crystal	system	functional	remark	isotropic hyperfine coupling a_iso(¹H) [MHz]	¹H HFCC (smallest-magnitude principal component) [MHz]	second-strongest principal hyperfine coupling to the hydrogen-1 nucleus [MHz]	¹H A-tensor principal value (largest by absolute value) [MHz]
amorphous InGaZnO4 (cooled at 270 K/ps)	H atom (neighbours Ga at 1.66 Å (which has 2 O), In at 2.06 Å (4 O); nearest O at 2.54 and 2.75 Å) at an O vacancy holding one H (charge 0; as H on metal; the missing O was bonded to 1 In, 1 Ga and 1 Zn; nearest metals Ga at 1.3 Å, Zn at 2.2 Å, In at 2.3 Å, In at 3.1 Å and Ga at 3.5 Å)	LAK on r2SCAN geometries	not checked against measurements; a learned potential made the glass; it may ionize in a larger cell; this form is never the stable one in HSE06	205	200	203	211